Sn migration along the coincidence-lattice interface of Cu(111) with Si-terminated 3C-SiC(111), matched at 13:9 surface cells, rotated by 13.9°, SiC strained by -1.4% and -1.4% by DFT (PBEsol) (remark: the same calculation in r2SCAN missed its lab check; an idealized interface) -> vacancy-mediated migration barrier of substitutional Sn on Cu sites along [-101], as an Sn–vacancy pair 0.95 eV, vacancy-mediated migration barrier of substitutional Sn on Cu sites along [1-21], as an Sn–vacancy pair 0.95 eV
Sn transport along the coincidence interface of Cu(111) with β-Si3N4(0001), matched at 9:1 surface cells, rotated by 0°, Si3N4 strained by -0.3% and -0.3% by DFT (PBEsol) (remark: the same calculation in r2SCAN missed its lab check; an idealized interface) -> vacancy-mediated migration barrier of substitutional Sn on Cu sites along [-101], as an Sn–vacancy pair 1.42 eV, vacancy-mediated migration barrier of substitutional Sn on Cu sites along [1-21], as an Sn–vacancy pair 1.42 eV